amorphous Zr2Al2O7, reaction Zr-O + HBr → Zr-Br + H-O of one molecule with one Zr-O bond, at one 2.15 Å bond picked for a low transition state, with the attacked Zr bonded to 7 O, and the leaving O to 2 Al and 1 Zr at angles of 103° and 129° to the bond by r2SCAN on r2SCAN+rVV10 geometries (remark: the same calculation in r2SCAN+rVV10 missed its lab check on reaction energies; a learned potential made the glass; other bonds change too; the search is unsure in glasses with a metal; the molecule splits at another bond first; the attacked bond doesn't fully break) → overall reaction energy from the free gas molecule and guest-free glass to the product (negative if downhill) 0.94 eV